Simulation summary

* amorphous In-Ga-Zn oxide (In:Ga:Zn = 2:1:2), O atom (bonded to 3 In and 1 Ga; 2.37 Å from the defect) at an O vacancy holding one H (charge -1; as H on metal; the missing O was bonded to 2 In and 1 Ga; nearest metals Ga at 1.6 Å, In at 1.6 Å, In at 2.8 Å, Ga at 3.2 Å and Zn at 3.5 Å): r²SCAN (remark: not checked against measurements; a learned potential made the glass; it may ionize in a larger cell; metals trap two of the electrons, and in HSE06 such forms are almost never as stable as charge +1; without the cell's charged background, about 0.2 eV higher per unit of positive charge; with the core hole its sign may differ) initial-state O 1s core-level shift (CLS) from the mean O binding energy in the defect-free film 0.01 eV, initial-state chemical shift of the O 1s XPS binding energy from the same atom's defect-free value 0.33 eV
* A-La2O3, vacancy–strontium defect pair (V_O–Sr_La), charge +1, on the O site with 4 La at 2.37 to 2.45 Å, atom: O with 5 La at 2.63 to 2.78 Å and 1 Sr at 2.68 Å, 2.7 Å from the defect: PBEsol ΔSCF on r2SCAN geometries (remark: such values missed their lab check) O 1s XPS chemical shift vs. the equivalent site in the defect-free crystal -0.01 eV, O 1s core-level binding energy shift relative to the average over O sites in the perfect crystal -0.26 eV
* Rh (space group No. 225), aluminum as a solute on the (111) face, surface: vicinal (332) (unreconstructed), step: B (close-packed, triangular microfacet), terrace width: 12.3 Å, line density: 1 Al/8.0 Å of step, site: substitutional Al_Rh (top layer, mid-terrace): PBEsol height h above the ideal (unrelaxed) terrace 0.01 angstrom, shortest Al-Rh interatomic distance 2.66 angstrom
* aqueous-phase [Ru(C2H4NO2)3], octahedral, doublet, ligand bound by 3 amine N and 3 carboxyl O; ligand, in any protonation state: glycinate: ωB97M-V/SMD//B3LYP-D4 with no outer waters lowest Wiberg bond index (WBI) among the Ru–carboxyl O bonds 0.40, max WBI(Ru–O_carboxyl) 0.46, minimum Ru–N(amine) Wiberg bond order 0.38, highest Wiberg bond order from Ru to the ligand's amine N 0.41